Computed values

| Compound | Symmetry | Case | Method | DOS within ~0.4 eV of EF [states/eV per atom] |
|---|---|---|---|---|
| SrNi₂Si | Pmmn, No. 59 | neutral silicon antisite on the nickel site (SiNi), 32-atom simulation cell | WC | 0.505 |